Cl1 I5 Zr2 [Amm2, No. 38] by r2SCAN + spin-orbit coupling => valence spin splitting 0.00 meV, valence spin splitting coefficient α 0.10 eV Å, conduction spin splitting 0.00 meV
Sr4N2Se [Cmcm] by r2SCAN + spin-orbit coupling => valence spin splitting 0.00 meV, valence spin splitting coefficient α 0.00 eV Å, conduction spin splitting 0.00 meV, conduction spin splitting coefficient α 0.00 eV Å
K2HgZnBr6 (potassium mercury zinc bromide) [R3, No. 146] by r2SCAN + spin-orbit coupling => valence spin splitting 17 meV, valence spin splitting coefficient α 0.24 eV Å, conduction spin splitting 0.00 meV, conduction spin splitting coefficient α 0.08 eV Å
AgVF6 [R-3] by r2SCAN + spin-orbit coupling => valence spin splitting 0.00 meV, valence spin splitting coefficient α 0.00 eV Å, conduction spin splitting 0.00 meV, conduction spin splitting coefficient α 0.00 eV Å